formula & space group & system & measured & functional & remark & specific surface energy [J m⁻²] \\
\hline
AlSi₃C₃N(112̄0) surface & P3m1 & - & - & DFT-r2SCAN & - & 2.9 \\
orthorhombic YF3 & Pnma & (111) surface & - & DFT-r2SCAN & - & 0.8 \\
ZrBaTeO₆(0001) surface & P312 & - & - & DFT-r2SCAN & - & 0.7 \\
KIr2O4 & P21/m & (001) surface & - & DFT-r2SCAN & - & 0.4 \\
LiRhAl2 & Fm-3m & (111) surface & - & DFT-r2SCAN & - & 1.4 \\
austenite (Fe) & - & (100)-oriented surface & Fe (γ, Fm-3m): mean surface energy 2.1 J/m² (polycrystal) & DFT-r2SCAN & - & 2.4 \\
Zn₂CaRb₂Si₂H₁₀(11̄0) surface & P1̄ & - & - & DFT-r2SCAN & - & 0.3 \\
GaAc₂N₃(100) surface & C2/c & - & - & DFT-r2SCAN & - & 1.2 \\
RhAs₁₁S₁₂Br₁₂(100) surface & P1 & - & - & r2SCAN+rVV10 & - & 0.2 \\
Ba₄Sb₂Te(100) surface & I4̄2d & - & - & r2SCAN+rVV10 & - & 0.6 \\
TiNb15Co16Ge12Si4 & R3m & (02-21) surface, no spin & - & DFT-r2SCAN & - & 2.6 \\
BN(112̄1) surface & P3m1 & - & - & r2SCAN+rVV10 & may be polar & 3.6 \\